{"formula": "Sc2BeZn", "sg": "Fm-3m", "xc": "PBEsol with the coupling to phonons", "electronic heat capacity coefficient γ_el [mJ/(mol K²)]": 11.73}
{"formula": "Cu2BeSiO4", "sg": "C222", "xc": "r2SCAN", "volume per atom [Å³ per atom]": 11}
{"formula": "Ba₂YTiO₅(OH)", "sg": "Cm", "xc": "r2SCAN", "net magnetization [μB/atom]": 0.0}
{"formula": "Sr₃Cu₂Sc₂O₅S₂", "sg": "I4/mmm", "xc": "r2SCAN", "high-frequency dielectric constant": 5.10, "lowest optical phonon frequency [cm⁻¹]": 37, "frequency of the highest optical mode at the Γ point (LO–TO splitting included) [cm⁻¹]": 805}
{"formula": "Ba₂CaLaSb₃", "sg": "P2₁3", "xc": "r2SCAN+rVV10", "volume per atom [Å³ per atom]": 36}
{"formula": "La₂Th₃O₉", "sg": "P3̄m1", "case": "temperature: 300", "xc": "Boltzmann equation in PET-MAD, on a structure that the potential relaxed and DFT didn't", "off-diagonal fraction κ_OD/κ_L at room temperature (phonon Boltzmann transport, MLFF) [%]": 17, "four-phonon scattering fraction for heat-carrying phonons at room temperature (BTE, MLIP) [%]": 9, "phonon mean free path at 50% cumulative lattice thermal conductivity at room temperature (BTE, machine-learning potential) [nm]": 9.2}
{"formula": "Li2ZnGa", "sg": "R-3m", "xc": "r2SCAN+rVV10, from the optical spectrum", "free-carrier plasma energy [eV]": 7.13}
{"formula": "KBaSiP₂", "sg": "Fmmm", "xc": "PBE", "net magnetization [μB/atom]": 0.0}